Computed values

harmonic transition-state theory on r²SCAN+rVV10//rev-vdW-DF2 gives the reaction (CH3)2NNH2* → N(CH3)2* + NH2* on Ru(0001) precovered with 2.5 acac per nm² (1.59 nm² cell, acac: acetylacetonate) (remark: the same calculation in rev-vdW-DF2 missed its lab check on clean surfaces' barriers; any barrier to entering the layer is left out; may be too fast, as any rise to the separated fragments isn't counted) a common logarithm of the reaction probability per surface collision from the gas phase at 300 °C, layer blocking not included of -0.1.
harmonic transition-state theory on optB88-vdW//rev-vdW-DF2 gives the reaction MoH2Cp2* → MoHCp2* + H* on Si-terminated tetragonal MoSi2(112) precovered with 7.3 H per nm² (slab area 1.65 × 10⁻¹⁴ cm² per cell) (remark: the same calculation in rev-vdW-DF2 missed its lab check on clean surfaces' barriers; the surface itself rearranges; any barrier to entering the layer is left out; may be too fast, as any rise to the separated fragments isn't counted) a common logarithm of the reaction probability per surface collision from the gas phase at 300 °C, layer blocking not included of 0.0.
harmonic transition-state theory on RPBE//rev-vdW-DF2 gives the reaction Mo(CH2CHCH2)Cp(CO)2* → Mo(CH2CCH2)Cp(CO)2* + H* on Mo(321) precovered with 6.6 CO per nm² (1.67 nm² cell) (remark: the barrier may be far too high, as the path may not begin at the reactant's lowest pose; any barrier to entering the layer is left out; may be too fast, as any rise to the separated fragments isn't counted) a common logarithm of the reaction probability per surface collision from the gas phase at 300 °C, layer blocking not included of -9.6.
harmonic transition-state theory on r²SCAN+rVV10//rev-vdW-DF2 gives HI* → H* + I* on PF3-precovered Rh(111) (3.0 PF3/nm²) (slab area 1.01 × 10⁻¹⁴ cm² per cell) (remark: the same calculation in rev-vdW-DF2 missed its lab check on clean surfaces' barriers; any barrier to entering the layer is left out; the saddle is mainly another motion than the bond's breaking; the slab's lower magnetic state isn't used) a common logarithm of the reaction probability per surface collision from the gas phase at 300 °C, layer blocking not included of 0.0.